Simulation summary

Within PBEsol+SOC, Zn5NiO6 [C2/m] is found to have a maximum spin magnetic moment on a single atom of 1.507 Bohr magnetons and a maximum absolute m_orb over all atomic sites of 0.141 Bohr magnetons. Within HSE06 hybrid DFT, Os2AlInO8 [P-1] is found to have a maximum spin magnetic moment on a single atom of 1.546 Bohr magnetons.